At the r²SCAN+rVV10 level, the etch step (*O)2(*SiH)SiH + H2O2(g) → (*O)2SiH(OH) + *SiH(OH) (H2O2 breaking the Si-Si dimer bond; O inserted in two of its back bonds) on H-terminated Si(100)-(2×1), one H per dimer atom (1.18 nm² cell) (remark: this method missed its lab check on barriers; a lower path may exist; its electronic state is in doubt) shows an activation barrier relative to the adsorbed state of 1.08 eV, a relative energy of the transition state, with the separated reactants as zero of 0.72 eV, a reverse activation barrier, Ea,rev of 6.76 eV and an overall barrier height, max(Ej − Ei) for state j after state i of 1.08 eV.
According to HSE06-D3(BJ)//r²SCAN+rVV10, the reaction [C2H3O2]* + Ru(acac)2(CO)2 → [C2H3O2]Ru(acac)2(CO)* + CO (Ru(acac)2(CO)2 = bis(acetylacetonato)dicarbonylruthenium) at a full inhibitor layer of acetic acid (bound by AcOH + OH* → C2H3O2* + H2O; 3.4 per nm²) on a-SiO2 (4.1 OH/nm²) (1.45 nm² cell) (remark: not checked against measurements; an unconfirmed saddle; crowded by its periodic images; one patch of a glass that a learned potential made; the slab has a lower form) has an activation energy from the adsorbed state of 2.30 eV.